[r2SCAN meta-GGA] nickel silicide NiSi2 (Fm-3m): blueshift of the highest-frequency Raman-active mode under 1% linear compression = 21.1 cm⁻¹
[r2SCAN+U] nickel gallium tungsten oxide NiGaW2O8 (Pc): shear modulus = 87 GPa, Young's modulus E = 228 GPa
[r2SCAN, Reuss's bound at 300 K] lithium tantalum oxide LiTa3O8 (P21/c): B_R (300 K, r2SCAN) = 112.9 GPa
[r2SCAN+rVV10] BiGeTe3(0001) slab (R-3): surface energy γ = 0.14 J/m2
[r2SCAN+rVV10, from the optical spectrum] Na-Cd compound Na3Cd11 (Immm): plasma frequency of the Drude term = 5.27 eV
[r2SCANh] Zn5SeS4 (I-4m2): total magnetic moment per atom = 0.00 Bohr magnetons per atom
[r2SCAN meta-GGA] PbBiO2Br (I4mm): cell volume per atom = 20.7 Å^3/atom
[PBEsol, with the gap widened to HSE06's] Ag2BeGeS4 (I-4): ε_∞ (scissor-corrected to the HSE06 gap) = 6.2, total (electronic + ionic) dielectric constant with the gap shifted to that of HSE06 = 9.0
[derived from Berry phases for the Born charges (r2SCAN+U)] tungsten molybdenum oxide WMoO4 (Cmmm): largest principal component of the Born dynamical charge on tungsten = 8.95 e
[r2SCAN+rVV10] cesium lithium niobium selenide Cs2LiNbSe4 (Fddd): cell volume per atom = 34.5 Å^3/atom
[r2SCAN+rVV10] ScTe5 (Cmcm): bulk modulus B = 24 GPa
[r2SCAN meta-GGA] Pu2ZnGa3 (P63/mmc): plasma frequency anisotropy ω_p,mid/ω_p,max along the principal axes = 1, α_sol (flat surface) = 39 %, luminous transmittance in daylight (10 nm film) = 21 %, plasmonic figure of merit −ε′/ε″ at 633 nm = 0.09, reflectivity at 633 nm = 58 %, reflectance difference between polarizations at 633 nm = 0 points
[r2SCAN meta-GGA] Ba-Ga-Al compound Ba3Ga2Al3 (P63/mmc): total magnetic moment per atom = 0.00 Bohr magnetons per atom
[HSE06 hybrid DFT] HgCd2Te3 (Cmc21): computed minimum vertical gap between the valence and conduction bands = 1.06 eV
[DD-RSH-CAM] MgSO4 (Cmcm): computed bandgap difference (lowest direct − fundamental, DD-RSH-CAM) = 0.10 eV
[the Boltzmann equation for a metal (r2SCAN, scaled by Ziman's formula, with PBEsol's spin-orbit correction)] Ca-Ir-In compound CaIrIn4 (Pmma): r2SCAN Ziman electron-phonon resistivity at 77 K, SOC-corrected where applicable = 4.66 uOhm cm